First-principles data

According to r²SCAN, Nb at the Ir(111)/TiN(111) coincidence interface with Ti-terminated TiN (areal solute density 1/1.02 nm⁻², commensurate 16:13 surface cells, θ = 13.9°, ε(TiN) = 0.8%, 0.8%) (remark: not checked against measurements; an idealized interface, with no sites tried inside the TiN; the conductor would break within itself first) has a ΔE_seg^s, bulk Ir substitutional site → TiN fracture surface (negative if segregation is favored) of 3.58 eV. According to r²SCAN, Mo at the coincidence interface of Ir(111) with Ta-terminated WC-type TaN(0001) (one solute atom per 1.02 nm², matched at 16:13 surface cells, rotated by 13.9°, TaN strained by 2.7% and 2.7%) (remark: not checked against measurements; an idealized interface, with no sites tried inside the TaN; the host has moments that may be an artifact; the conductor would break within itself first) has a ΔE_seg^s, bulk Ir substitutional site → TaN fracture surface (negative if segregation is favored) of 1.91 eV.